First-principles data

crystal	symmetry	functional	result
Cr1 O6 Tb1 Te1	P$\bar{3}$1c	r2SCAN+U	Tb 5d orbital occupancy per atom 1.1; VBM-referenced center of mass of the occupied Tb 5d partial DOS -3.84 eV; Cr 3d orbital occupancy per atom 4.1; VBM-referenced center of mass of the occupied Cr 3d partial DOS -1.94 eV; Te 5s orbital occupancy per atom 0.7; VBM-referenced center of mass of the occupied Te 5s partial DOS -9.93 eV
Hf2 In3 Sc3	Immm	r²SCAN	Sc 3d orbital occupancy per atom 1.8; E$_{F}$-referenced center of mass of the occupied Sc 3d partial DOS -1.41 eV; Hf 5d orbital occupancy per atom 3.0; E$_{F}$-referenced center of mass of the occupied Hf 5d partial DOS -1.44 eV; In 5s orbital occupancy per atom 1.2; E$_{F}$-referenced center of mass of the occupied In 5s partial DOS -6.00 eV
TlSrNbS4	P21/m	r2SCAN+rVV10	Tl 6s orbital occupancy per atom 1.9; VBM-referenced center of mass of the occupied Tl 6s partial DOS -3.50 eV; Tl 6p orbital occupancy per atom 0.8; Nb 4d orbital occupancy per atom 3.9; S 3p orbital occupancy per atom 4.7; VBM-referenced center of mass of the occupied S 3p partial DOS -1.57 eV
Ag1 As1 O4 Sr1	Imma	r²SCAN	Ag 4d orbital occupancy per atom 9.8; VBM-referenced center of mass of the occupied Ag 4d partial DOS -2.93 eV; As 4s orbital occupancy per atom 0.5; VBM-referenced center of mass of the occupied As 4s partial DOS -8.96 eV; As 4p orbital occupancy per atom 1.2; VBM-referenced center of mass of the occupied As 4p partial DOS -5.11 eV
Sb4 Ta1 V1	Cm	r²SCAN	Ta 5d orbital occupancy per atom 4.3; E$_{F}$-referenced center of mass of the occupied Ta 5d partial DOS -2.44 eV; V 3d orbital occupancy per atom 4.1; E$_{F}$-referenced center of mass of the occupied V 3d partial DOS -1.61 eV; Sb 5s orbital occupancy per atom 1.6; E$_{F}$-referenced center of mass of the occupied Sb 5s partial DOS -9.59 eV
Ce2 O5 Ra2	Pbam	r2SCAN+U	Ce 5d orbital occupancy per atom 1.4; VBM-referenced center of mass of the occupied Ce 5d partial DOS -4.37 eV; Ce 4f orbital occupancy per atom 1.1; VBM-referenced center of mass of the occupied Ce 4f partial DOS -0.78 eV; O 2p orbital occupancy per atom 4.9; VBM-referenced center of mass of the occupied O 2p partial DOS -3.87 eV
Ba1 C2 F6 O6 S2	C2/c	r2SCAN+rVV10	Ba 5p orbital occupancy per atom 6.0; VBM-referenced center of mass of the occupied Ba 5p partial DOS -9.90 eV; C 2p orbital occupancy per atom 1.6; VBM-referenced center of mass of the occupied C 2p partial DOS -7.62 eV; S 3p orbital occupancy per atom 1.6; VBM-referenced center of mass of the occupied S 3p partial DOS -6.05 eV
BaHgSnS4	Ama2	r2SCAN+rVV10	Sn 5p orbital occupancy per atom 2.0; S 3p orbital occupancy per atom 4.9; VBM-referenced center of mass of the occupied S 3p partial DOS -1.77 eV